First-principles data

1. MoReS3Te (Pm), Sb substituting for Mo (3-fold site), 1 in 4: PET-OMat-S (machine-learned potential) (remark: doubtful: it includes the strain energy of another functional's geometry) energy of substitution 4.1 eV
2. Ga4NP2As (No. 8), Si(N), 1 in every 4 substituted: r²SCAN energy of substitution 1.1 eV
3. TiSnSe4 (No. 2), Hf(Sn), 1 in every 4 substituted: HSE06+D3(BJ) (remark: doubtful: it includes the strain energy of another functional's geometry) energy of substitution -3.4 eV
4. Sr3PdP4 (No. 71), Ba(Sr) (8-fold site), 1 in every 12 substituted: optB88-vdW (remark: doubtful: it includes the strain energy of another functional's geometry) energy of substitution 0.1 eV
5. La2Pd3TiSn4 (No. 21), In(Sn) (site 2 of 3), 1 in every 12 substituted: r2SCAN+SOC (remark: doubtful: it includes the strain energy of another functional's geometry) energy of substitution 0.0 eV
6. D019 MoCo3, Ir(Mo), 1 in every 6 substituted: SevenNet-0 (machine-learned potential) energy of substitution 0.8 eV
7. TiMoMn4 (No. 216), Cd(Mn), 1 in every 16 substituted: LDA (remark: doubtful: it includes the strain energy of another functional's geometry) energy of substitution 2.4 eV
8. trigonal K3Ta2PbO9 (P-3m1, trigonal), Rb substituting for K (site 1 of 2), 1-in-6 replacement: HSE energy of substitution 0.4 eV
9. Cs3MgH5 (No. 140), Sb(Mg), 1 in every 4 substituted: SevenNet-l3i5 (machine-learned potential) energy of substitution 0.9 eV
10. AuI (Cmme), Te substituting for I, 1 in 16: PET-OMat-S (machine-learned potential) (remark: doubtful: it includes the strain energy of another functional's geometry) energy of substitution 0.9 eV
11. MgSiPAs (No. 24), Se(As), 1 in every 10 substituted: optB88-vdW (remark: doubtful: it includes the strain energy of another functional's geometry) energy of substitution 0.3 eV
12. RuNi3Al4 (No. 123), Pt(Ni) (next to 8 Al and 6 Ni), 1 in every 12 substituted: GGA-PBEsol energy of substitution -0.6 eV